DFT results

Q: What does r²SCAN give for Ba3MoO6 (space group P2_1/c)?
A: The bulk modulus is 103 GPa.

Task: estimate the r²SCAN result for Y3NiGe3 (space group C2/m).
Answer: resistivity at 300 K of a square wire 8 nm wide in r2SCAN, with any correction for spin-orbit coupling 100.0 μΩ cm, Drude lifetime of the electrons at 300 K in r2SCAN, with any correction for spin-orbit coupling 9.5 fs, phonon-limited resistivity at 77 K by Ziman's formula in r2SCAN, with any correction for spin-orbit coupling 14.96 μΩ cm, plasma energy in r2SCAN 2.40 eV, rise of the phonon-limited resistivity with temperature at 300 K in r2SCAN, with any correction for spin-orbit coupling 0.356 % per K and ratio of the highest to the lowest resistivity by direction in r2SCAN, with any correction for spin-orbit coupling 1.36

Q: What does HSE06 give for cadmium orthosilicate (space group Pnma) (remark: without LO-TO splitting)?
A: The top optical phonon is 993 cm-1.

Task: estimate the r2SCAN+rVV10, for the best-conducting or the mean polarisation result for Ti4MnBi2 (space group I4/mcm) (remark: above a zero of ε1 at 0.47 eV that is too damped to count).
Answer: energy of the lowest plasmon for the best-conducting or the mean polarisation 16.82 eV

Measurements on ZrTe5 (Cmcm) find a density of 6.079 g/cm³ (298 K, pycnometry).
Task: estimate the r2SCAN+D4 result for zirconium pentatelluride (space group Cmcm).
Answer: density 5.87 g/cm³, energy above competing phases -25 meV/atom and states at Fermi level 0.02 per eV per atom

Task: estimate the r²SCAN result for NdBiO3 (space group R3c).
Answer: density 7.90 g/cm³ and energy above competing phases 90 meV/atom

Task: estimate the r2SCAN+rVV10 result for Cu2CdGeTe2Se2 (space group Fmm2) (remark: without scattering by electrons).
Answer: lattice thermal conductivity along a at 300 K by the Boltzmann equation in r2SCAN 3.99 W/(m K), lattice thermal conductivity along b at 300 K by the Boltzmann equation in r2SCAN 3.77 W/(m K), lattice thermal conductivity along c at 300 K by the Boltzmann equation in r2SCAN 3.07 W/(m K), mean lattice thermal conductivity with one isotope of each element at 300 K by the Boltzmann equation in r2SCAN 3.65 W/(m K) and lattice thermal conductivity in its best direction at 300 K by the Boltzmann equation in r2SCAN 3.99 W/(m K)

Task: estimate the r²SCAN result for TaAu3 (space group P4/mmm).
Answer: shear modulus 41 GPa and Young's modulus 114 GPa